Computed values

## ordered Al₁.₅In₀.₅SiO₅ (Pnn2, no. 34)
r²SCAN results
formation energy per atom: -2.9 eV/atom

## Be₄CdTe₅ (I4̄m2, no. 119)
HSE06 results
formation energy per atom: -0.5 eV/atom

## LuInP₂O₈ (I4̄m2, no. 119)
LDA results
formation energy per atom: -2.8 eV/atom

## ordered BiAsS₀.₅Te₂.₅ (R3m, no. 160)
HSE06 results
remark: doubtful: it includes the strain energy of another functional's geometry
formation energy per atom: -0.1 eV/atom

## SrMgAu2 (P4/mmm)
PET-OMat-S (machine-learned potential) results
formation energy per atom: -0.6 eV/atom

## AgInSn (Ima2, no. 46)
optPBE-vdW results
formation energy per atom: 0.0 eV/atom

## ordered CsSr₀.₅Ca₀.₅Br₃ (Fm3̄m, no. 225)
MS0 results
formation energy per atom: -2.2 eV/atom

## RhIr2Mg3 (P4/mmm)
RPA@r2SCAN results
formation energy per atom: -0.3 eV/atom

## ordered BaSi₀.₅Ge₀.₅O₃ (P2₁, no. 4)
r²SCAN results
formation energy per atom: -2.9 eV/atom

## Ag₄Zn (Immm, no. 71)
PET-MAD-S 1.6 (machine-learned potential) results
formation energy per atom: 0.0 eV/atom

## LaTaO₄ (I4₁/a, no. 88)
PBEsol results
formation energy per atom: -3.3 eV/atom

## W2IrRu (P4/mmm)
RPA@r2SCAN results
formation energy per atom: -0.1 eV/atom

## ordered Sn₀.₅Ge₀.₂Si₀.₃ (R3m, no. 160)
PBEsol results
formation energy per atom: 0.2 eV/atom

## HfSe₂Br₂ (P1̄, no. 2)
PET-OMAD-S+D3(BJ) (machine-learned potential) results
formation energy per atom: -1.2 eV/atom

## K₂LiBi (Cmcm, no. 63)
r²SCAN results
formation energy per atom: -0.6 eV/atom

## Y2Sc6N (Fm-3m)
LDA results
remark: doubtful: it includes the strain energy of another functional's geometry
formation energy per atom: -0.5 eV/atom

## CsAg₂Cl₂I (P2₁/m, no. 11)
PBEsol results
formation energy per atom: -1.0 eV/atom

## Ga₂AlSb₃ (C222, no. 21)
PBEsol+D3 results
remark: doubtful: it includes the strain energy of another functional's geometry
formation energy per atom: -0.1 eV/atom

## FeB (Cmcm)
r2SCAN+rVV10 results
formation energy per atom: -0.3 eV/atom
lab value: FeB (Pnma): formation enthalpy -17 kcal/mol (298 K)

## LaTi2In3 (P4/mmm)
PBEsol results
formation energy per atom: -0.2 eV/atom

## MgTa3B8 (P6/mmm)
SevenNet-0 (machine-learned potential) results
formation energy per atom: -0.6 eV/atom

## TaCrSiC₃ (P3m1, no. 156)
HSE06 results
formation energy per atom: 0.2 eV/atom

## WNb₃C₄ (P6̄m2, no. 187)
PET-OMAD-S (machine-learned potential) results
formation energy per atom: -0.3 eV/atom

## In2Ga2P3Bi (R3m)
SG4 results
formation energy per atom: -0.1 eV/atom

## V₂GaC (R3̄m, no. 166)
PET-OMat-S (machine-learned potential) results
formation energy per atom: -0.5 eV/atom

## SnB₂TiS₆ (R3̄, no. 148)
HSE06 results
formation energy per atom: -0.6 eV/atom

## Sr₃TaN₃ (Cmcm, no. 63)
r²SCAN results
formation energy per atom: -1.1 eV/atom

## HgAg₂I₄ (I4̄2m, no. 121)
vdW-DF3-opt2 results
formation energy per atom: -0.5 eV/atom

## Ta2Nb5 (R-3m)
RPA@r2SCAN results
formation energy per atom: 0.0 eV/atom

## AgCr₄NiTe₈ (F4̄3m, no. 216)
LDA results
remark: doubtful: it includes the strain energy of another functional's geometry
formation energy per atom: 0.0 eV/atom

## SrIrRh (Imma, no. 74)
HSE06 results
formation energy per atom: -0.3 eV/atom

## pyrite-type MgO₂
HSE06 results
formation energy per atom: -1.7 eV/atom
lab value: formation enthalpy -148.9 kcal/mol, or -2.152 eV/atom (298 K)